Computed values

## gas-phase dissociative ionization e⁻ + MoCp(CO)2(NO) → Mo(CO)2(NO)⁺ + Cp + 2 e⁻
r2SCAN-D4//ωB97X-D3(BJ) results
remark: not checked against measurements
thermodynamic threshold energy at 0 K: 11.71 eV

## gas-phase dissociative ionization e⁻ + CuCp(NCMe) → Cu(NCMe) + Cp⁺ + 2 e⁻, NCMe: acetonitrile
B2GP-PLYP-D3(BJ)//ωB97X-D3(BJ) results
remark: not checked against measurements
thermodynamic threshold energy at 0 K: 11.77 eV